Calculated properties

We ran r²SCAN-D4//ωB97X-D3(BJ) on the protonolysis reaction ZrCl₄ + CH₃C(O)OH → Zr(CH₃C(O)O)Cl₃ + HCl in the gas phase (remark: the same calculation in ωB97M-V missed its lab check on transition metals' reaction enthalpies) and found that its molar reaction enthalpy ΔrH at T = 298 K is -12.9 kJ/mol.

We ran PW6B95-D3(BJ)//ωB97X-D3(BJ) on the gas-phase ligand-exchange reaction WHF₅ + BH₃ → WH₂F₄ + BH₂F (remark: not checked against measurements) and found that its molar reaction enthalpy ΔrH at T = 298 K is -64.5 kJ/mol.

When gas-phase HI activation by RuCl₂(CO)₂ through oxidative addition to yield RuHCl₂I(CO)₂ is calculated with ωB97M-V//ωB97X-D3(BJ) (remark: this method missed its lab check on transition metals' reaction enthalpies), the molar reaction enthalpy ΔrH at T = 298 K is 13.4 kJ/mol, the reaction free energy ΔG at 100 °C and 1 bar is 67.7 kJ/mol, the reaction free energy ΔG at 200 °C and 1 bar is 82.6 kJ/mol, the reaction free energy ΔG at 300 °C and 1 bar is 97.3 kJ/mol and the reaction free energy ΔG at 400 °C and 1 bar is 112.0 kJ/mol.

When the gas-phase proton-transfer reaction SiHCl₂CH₃ + HCl → SiHCl₃ + CH₄ is calculated with r²SCAN-D4//ωB97X-D3(BJ), the molar reaction enthalpy ΔrH at T = 298 K is -83.8 kJ/mol.

We ran r²SCAN-D4//ωB97X-D3(BJ) on the gas-phase ligand exchange Co(CH2CHCH2)(CO)3 + Al(CH3)3 → Co(CH3)(CO)3 + Al(CH2CHCH2)(CH3)2 (remark: not checked against measurements) and found that its molar reaction enthalpy ΔrH at T = 298 K is 120.3 kJ/mol.

When the gas-phase ligand-exchange reaction Hf(CH₃)₃F + Al(CH₃)₃ → Hf(CH₃)₄ + Al(CH₃)₂F is calculated with ωB97M-V//ωB97X-D3(BJ) (remark: not checked against measurements), the molar reaction enthalpy ΔrH at T = 298 K is 40.2 kJ/mol, the reaction free energy ΔG at 100 °C and 1 bar is 41.8 kJ/mol, the reaction free energy ΔG at 200 °C and 1 bar is 41.9 kJ/mol, the reaction free energy ΔG at 300 °C and 1 bar is 42.1 kJ/mol and the reaction free energy ΔG at 400 °C and 1 bar is 42.1 kJ/mol.

We ran PBE0-D3(BJ)//ωB97X-D3(BJ) on the gas-phase proton-transfer reaction Ta(OH)I₄ + H₂O → Ta(OH)₂I₃ + HI (remark: the same calculation in ωB97M-V missed its lab check on transition metals' reaction enthalpies) and found that its molar reaction enthalpy ΔrH at T = 298 K is -19.0 kJ/mol.

We ran CCSD(T)//ωB97X-D3(BJ) on the gas-phase insertion BBr3 + SiHCl → BBr2SiHBrCl and found that its molar reaction enthalpy ΔrH at T = 298 K is -203.0 kJ/mol.

We ran r²SCAN-D4//ωB97X-D3(BJ) on the gas-phase exchange reaction Mo(N(CH₃)₂)4 + SiH₂I₂ → Mo(N(CH₃)₂)3I + SiH₂IN(CH₃)₂ (remark: not checked against measurements) and found that its molar reaction enthalpy ΔrH at T = 298 K is -66.4 kJ/mol.

When gas-phase oxidative addition of SiH₂Cl₂ at the iridium complex Ir(acac)(cod) to form Ir(SiH₂Cl)(acac)(cod)Cl (acac: acetylacetonate, cod: 1,5-cyclooctadiene) is calculated with PBE0-D3(BJ)//ωB97X-D3(BJ) (remark: the same calculation in ωB97M-V missed its lab check on transition metals' reaction enthalpies), the molar reaction enthalpy ΔrH at T = 298 K is -21.8 kJ/mol.

We ran r²SCAN-D4//ωB97X-D3(BJ) on the oxidative addition of SiH₂Cl₂ to Rh(hfac)(CO) in the gas phase, giving Rh(SiH₂Cl)(hfac)Cl(CO) (hfac: hexafluoroacetylacetonate) (remark: the same calculation in ωB97M-V missed its lab check on transition metals' reaction enthalpies) and found that its molar reaction enthalpy ΔrH at T = 298 K is -130.0 kJ/mol.

When the gas-phase protolysis ScCp2Cl + CH3OH → Sc(CH3O)CpCl + CpH is calculated with PBE0-D3(BJ)//ωB97X-D3(BJ) (remark: the same calculation in ωB97M-V missed its lab check on transition metals' reaction enthalpies), the molar reaction enthalpy ΔrH at T = 298 K is 33.5 kJ/mol.

We ran CCSD(T)//ωB97X-D3(BJ) on the gas-phase ligand-exchange reaction SiH₂(OCH₃)₂ + AlH₃ → SiH₃OCH₃ + AlH₂(CH₃O) (remark: not checked against measurements) and found that its molar reaction enthalpy ΔrH at T = 298 K is -24.3 kJ/mol.

When the gas-phase oxygen transfer Ir(hfac)(CO)2 + N2O → IrO(hfac)(CO)2 + N2 (hfac: hexafluoroacetylacetonate) is calculated with PW6B95-D3(BJ)//ωB97X-D3(BJ) (remark: the same calculation in ωB97M-V missed its lab check on transition metals' reaction enthalpies), the molar reaction enthalpy ΔrH at T = 298 K is 44.1 kJ/mol.

When the gas-phase ligand-exchange reaction CrO₂Cl₂ + SiH₂Cl₂ → CrH(O)₂Cl + SiHCl₃ is calculated with PW6B95-D3(BJ)//ωB97X-D3(BJ) (remark: not checked against measurements; a species has a lower, rearranged form), the molar reaction enthalpy ΔrH at T = 298 K is -4.2 kJ/mol.

When the abstraction reaction SiCl(CH₃)₃ + CH₃ → Si(CH₃)₃ + CH₃Cl in the gas phase is calculated with ωB97M-V//ωB97X-D3(BJ), the molar reaction enthalpy ΔrH at T = 298 K is 148.6 kJ/mol, the reaction free energy ΔG at 100 °C and 1 bar is 143.6 kJ/mol, the reaction free energy ΔG at 200 °C and 1 bar is 142.9 kJ/mol, the reaction free energy ΔG at 300 °C and 1 bar is 142.4 kJ/mol and the reaction free energy ΔG at 400 °C and 1 bar is 142.1 kJ/mol.